Computed values

formula	space group	case	theory	remark	result	lab value
CaN6	P2_1/m, monoclinic	-	PBEsol	-	mean electronic relative permittivity 3.177; long-wavelength refractive index (mean over directions) 1.782	-
Tl2TeSeO6F2	Pm	-	r²SCAN	-	mean electronic relative permittivity 3.858; long-wavelength refractive index (mean over directions) 1.964	-
MgAg2GeS4	I-42m	-	PBEsol	doubtful	mean electronic relative permittivity 7.072; long-wavelength refractive index (mean over directions) 2.659	-
RbKNa2MgZn3P4	Cm, monoclinic	-	PBEsol	doubtful	mean electronic relative permittivity 8.383; long-wavelength refractive index (mean over directions) 2.895	-
MgZnSeS	Pna2_1, orthorhombic	-	r²SCAN	-	mean electronic relative permittivity 4.817; long-wavelength refractive index (mean over directions) 2.195	-
CuGa2S3Br	Cm	-	PBEsol	doubtful	mean electronic relative permittivity 6.758; long-wavelength refractive index (mean over directions) 2.600	-
Cs2TlPO4	Imm2, orthorhombic	-	PBEsol	-	mean electronic relative permittivity 3.397; long-wavelength refractive index (mean over directions) 1.843	-
KHF2	R-3m	-	LDA	-	mean electronic relative permittivity 1.724; long-wavelength refractive index (mean over directions) 1.313; birefringence (extraordinary less ordinary index) 0.040	KHF2 (I4/mcm): refractive index 1.327 (at 589 nm, least principal value)
Zn2OS	Pmmn	-	PBEsol	-	mean electronic relative permittivity 7.781; long-wavelength refractive index (mean over directions) 2.789	-
TlAsF6	R-3m	on the lattice of TlSbF6	r²SCAN	-	mean electronic relative permittivity 2.219; long-wavelength refractive index (mean over directions) 1.490; birefringence (extraordinary less ordinary index) 0.025	-
K2SiCl6	Fm-3m, cubic	in the Rb2SiCl6 lattice	PBEsol	-	mean electronic relative permittivity 2.765; long-wavelength refractive index (mean over directions) 1.663; birefringence (extraordinary less ordinary index) 0.000	-
Cs2NaAlBr6	Fm-3m, cubic	-	r²SCAN	-	mean electronic relative permittivity 3.043; long-wavelength refractive index (mean over directions) 1.745; birefringence (extraordinary less ordinary index) 0.000	-
GaNbO4	I-4, tetragonal	uniaxial strain ε = -1% along [110]	r²SCAN	-	mean electronic relative permittivity 2.353; long-wavelength refractive index (mean over directions) 1.534	-
AgZn3InTe5	P1, triclinic	-	PBEsol	doubtful	mean electronic relative permittivity 9.836; long-wavelength refractive index (mean over directions) 3.136	-
BaSrAuP	F-43m, cubic	-	PBEsol	doubtful	mean electronic relative permittivity 21.00; mean lattice thermal conductivity at 300 K 1.000 W/(m K); mean lattice thermal conductivity at 300 K with a single isotope of each element 1.002 W/(m K); long-wavelength refractive index (mean over directions) 4.583	-
KRbBr2F2	I4mm, tetragonal	-	GAM	-	mean electronic relative permittivity 2.736; long-wavelength refractive index (mean over directions) 1.654; birefringence (extraordinary less ordinary index) 0.403	-